DFT results

When Mn<sub>2</sub>Co<sub>4</sub>SbAs in No. 123 is calculated with DFT-r2SCAN, the magnetization M is 1.50 μB/atom.

When NbCo<sub>3</sub>P<sub>2</sub> in No. 139 is calculated with r2SCAN+rVV10, the magnetization M is 0.00 μB/atom.